We ran r2SCAN+rVV10//rev-vdW-DF2 on the reaction Ru(Me-amd)2* → Ru(CH3NC(CH3)NCH2)(Me-amd)* + H* on Ru(10-11) (Me-amd: N,N'-dimethylacetamidinate) (remark: the same calculation in rev-vdW-DF2 missed its lab check) and found that its activation barrier from the adsorbed reactant is 0.68 eV.